DFT results

B6MoTi2 (space group No. 191) by r2SCAN meta-GGA → volume 9 Å³ per atom
CHfNTi (space group No. 25) by MACE-MPA-0 (machine-learned potential) → ΔE_f -0.9 eV atom⁻¹
Hf3PbO8 (space group Immm) by rev-vdW-DF2 → volume 13 Å³ per atom
Cu3O4Sr (space group No. 123) by SevenNet-l3i5 (machine-learned potential) → polycrystalline shear modulus in the Voigt-Reuss-Hill approximation 36.88 GPa, VRH Young's modulus 96.36 GPa, stiffness matrix element C11 274.8 GPa, stiffness matrix element C12 123.3 GPa, stiffness matrix element C13 23.22 GPa, stiffness matrix element C33 68.88 GPa
CsKZnSiTe4 (space group I222) by DFT-LDA → directional harmonic mean hole mass ⟨1/m_h*⟩⁻¹ 0.473 mₑ, polycrystalline shear modulus in the Voigt-Reuss-Hill approximation 11.71 GPa, VRH Young's modulus 30.20 GPa, maximum phonon frequency at Γ (simulation cell) 351.4 cm^-1, Cs2ZnSiTe4–K2ZnSiTe4 mixing energy (I-42m endmembers as reference) 11.71 meV per atom, Poisson's ratio (Voigt–Reuss–Hill average) 0.290
S4TaZr (space group No. 8) by rVV10 → ΔE_f -1.3 eV atom⁻¹
Al3Ti2W (space group No. 10) by PET-OMAD-S (machine-learned potential) → maximum phonon frequency at Γ (simulation cell) 347.1 cm^-1
Cd4SSe2Te (space group No. 160) by PET-MAD-S 1.6 (machine-learned potential) → volume 23 Å³ per atom
Al2PtRu (space group No. 47) by mBEEF → calculated E_g 0.0 eV
AuCu2Mg (space group No. 139) by TPSS → volume 14 Å³ per atom
BaNb2O6 (space group C2/m) by r2SCAN meta-GGA → effective mass of electrons 1.10 mₑ
Al4Fe4GaZn3 (space group No. 44) by DFT-LDA (remark: doubtful: it includes the strain energy of another functional's geometry) → ΔE_f -0.2 eV atom⁻¹
BaHfPSb (space group No. 8) by DFT-LDA (remark: doubtful: it includes the strain energy of another functional's geometry) → ΔE_f -0.9 eV atom⁻¹
AlCaIn3 (space group No. 107), at 2 GPa by DFT (PBEsol) → volume 25 Å³ per atom
ClCs2LiO (space group No. 123) by DFT (PBEsol) → stiffness matrix element C33 75.46 GPa, stiffness matrix element C44 8.33 GPa, Poisson's ratio (Voigt–Reuss–Hill average) 0.277, polycrystalline P-wave velocity 3.323 km/s, v_t (polycrystal) 1.847 km/s, θ_D^el 205.0 K
Fe2Pd7 (space group Fmmm) by HSE06 hybrid DFT → net spin moment 1.0 Bohr magnetons per atom